Simulation summary

Formula  Space group  Case  Functional  Remark  Result
W<sub>2</sub>Pd<sub>3</sub>Pt<sub>3</sub>  No. 21  -  PBEsol  -  reflectance at 589 nm 57.96 %; refractive index at 589 nm 4.959; extinction coefficient at 589 nm 3.417; refractive index at 193 nm 1.075; extinction coefficient at 193 nm 2.054; lowest optical phonon at the zone centre (negative if imaginary) 73.05 cm⁻¹
YBa2Ag3O6  P4/mmm  -  PBEsol  -  volume 16.6 Å³/atom
Hf<sub>2</sub>TaSe<sub>4</sub>Te<sub>2</sub>  No. 12  +1.5% shear strain between [010] and [001]  HSE06+D3(BJ)  -  calculated band gap 0.00 eV
Cu<sub>2</sub>Cr<sub>3</sub>SbSe<sub>8</sub>  No. 166  spins parallel  WC  -  magnetic moment 0.56 μB/atom
CsCN  No. 59  -  vdW-DF3-opt1  -  bulk modulus 15 GPa
Ce<sub>2</sub>CuRuSi<sub>2</sub>  No. 115  -1.5% biaxial strain in the (001) plane  PBEsol  -  spin polarisation near the Fermi level 37.66 %; largest spin moment on one atom 0.405 μB; energy relative to the unstrained cell 2.665 meV/atom; mean in-plane stress, positive in tension -1.600 GPa
GeBi<sub>2</sub>Te<sub>4</sub>  No. 160  R3m order with 30% unlike pairs  GFN1-xTB (tight binding)  -  energy relative to the R-3m order with 40% unlike pairs -13.54 meV/atom
TiZn<sub>2</sub>Al<sub>5</sub>  No. 12  -  MACE-MPA-0 (machine-learned potential)  doubtful  shear modulus (Hill average) 29.55 GPa; Young's modulus (Hill average) 79.78 GPa; Poisson's ratio (Hill average) 0.350; longitudinal speed of sound in a polycrystal 5.492 km/s; transverse speed of sound in a polycrystal 2.637 km/s; elastic Debye temperature 355.4 K